Calculated properties

compound; space group; system; method; remark; ⁶⁹Ga A-tensor eigenvalue of least magnitude [MHz]; intermediate-magnitude principal value of the ⁶⁹Ga hyperfine tensor [MHz]; largest-magnitude principal value of the ⁶⁹Ga hyperfine tensor [MHz]
wurtzite GaN; P6_3mc; B substitutional on Ga, charge +1, spin 1/2, about C3v symmetry, nucleus: Ga with 4 N at 1.95 Å, 4.35 Å from the atom with the most spin, mean of 6 alike; HSE06; the isotropic part lacks core polarization; -4.14; -6.33; -6.67